{"formula": "orthorhombic La2Ga2Ge", "sg": "Cmcm, No. 63", "xc": "r²SCAN", "principal EFG component Vzz at the Ge site [×10²¹ V/m²]": -6.87, "germanium electric field gradient (EFG) asymmetry parameter": 0.55, "magnitude of CQ(Ge) [MHz]": 32.5, "highest NQR transition frequency for Ge [MHz]": 5.29}
{"formula": "orthorhombic SmMnSi2", "sg": "Cmcm, No. 63", "xc": "r²SCAN", "average Sm Bader charge [e]": 1.48, "average Mn Bader charge [e]": 0.26, "average Si Bader charge [e]": -0.87}
{"formula": "monoclinic Zr4Ta2Al3C3", "sg": "C2/c, No. 15", "xc": "r²SCAN", "mean Bader atomic volume of zirconium [Å3]": 14.1, "mean Bader atomic volume of tantalum [Å3]": 15.8, "mean Bader atomic volume of aluminum [Å3]": 22.1, "mean Bader atomic volume of carbon [Å3]": 13.0}
{"formula": "cubic MgHfRuRh", "sg": "F-43m, No. 216", "xc": "r²SCAN", "Fermi-level DOS projected onto Hf 5d orbitals (per eV per Hf atom)": 0.59, "Fermi-level DOS projected onto Ru 4d orbitals (per eV per Ru atom)": 0.62, "Fermi-level DOS projected onto Rh 4d orbitals (per eV per Rh atom)": 0.33}